{"compound": "Sr2HfBiO6", "space_group": "P21/c", "method": "r2SCAN+rVV10", "remark": "doubtful: a missing or small moment may come from starting with too little spin, or none", "density of states within about 0.4 eV of the Fermi energy [states/eV per atom]": 0.211}
{"compound": "Ba2Pt3Ga", "space_group": "Pmm2", "method": "BEEF-vdW", "density of states within about 0.4 eV of the Fermi energy [states/eV per atom]": 0.509}
{"compound": "Hf2PdSb3", "space_group": "P-4m2", "system": "Au substituting for Pd, substituted fraction x = 1/4", "method": "v2-sregTM", "density of states within about 0.4 eV of the Fermi energy [states/eV per atom]": 0.509}
{"compound": "Mg6AuGa", "system": "(100) film, about 7 Å thick ({110} on the underlying tetragonal axes), with Al for the outermost Mg", "method": "PBEsol", "remark": "doubtful", "density of states within about 0.2 eV of the Fermi energy [states/eV per atom]": 0.552}
{"compound": "CoZnSb", "space_group": "F-43m", "system": "P substituting for Sb, substituted fraction x = 1/8", "method": "r2SCAN", "lattice parameter a [angstrom]": 5.795, "average distance from the dopant site to its 4 nearest neighbors [angstrom]": 2.276, "relative variation of the volume per atom [%]": -2.607}
{"compound": "inverse spinel copper(II) gallate", "space_group": "Imma", "system": "Al substituting for Ga (4-fold site), substituted fraction x = 1/8", "method": "HSE06", "computed largest energy gap near the Fermi level [eV]": 3.252, "computed gap between the highest occupied and lowest unoccupied levels [eV]": 3.252, "total magnetization of the cell [Bohr magnetons]": 4, "largest atomic spin magnetic moment [Bohr magnetons]": 0.769, "experiment": "CuGa2O4 (amorphous): optical gap 3.59 eV (film, as-deposited by RF sputtering, not crystallized, Tauc plot)"}
{"compound": "Ag2BiInS4", "space_group": "Pmn21", "system": "Sn substituting for In, substituted fraction x = 1/4", "method": "r2SCAN", "substitution energy E_sub [eV]": 1.3}
{"compound": "magnesium ditelluride", "space_group": "Pnnm", "system": "(010) surface, 7.0 Å thick layer", "method": "LDA", "E_vac − E_VBM [eV]": 5.0}
{"compound": "ZrCuAl", "space_group": "P-62m", "system": "(10-10) surface, 22.7 Å thick layer", "method": "HSE06", "workfunction [eV]": 3.5}
{"compound": "MnPd3Al4", "space_group": "P4/mmm", "system": "(110) surface, 6.3 Å thick layer", "method": "PBEsol", "γ_surf [J/m^2]": 1.6}
{"compound": "Nb2PtPd9", "space_group": "P4/mmm", "method": "M11-L", "density of states within about 0.4 eV of the Fermi energy [states/eV per atom]": 0.760}
{"compound": "Cs2TlH3F6", "space_group": "C2/m", "method": "WC", "remark": "doubtful", "effective mass of electrons [m_0]": 1.79}